{"compound": "NiGeB2O6", "space_group": "R-3", "method": "r2SCANh", "E_g (r2SCANh) [eV]": 5.09, "difference between the direct and fundamental band gaps (r2SCANh) [eV]": 0.02}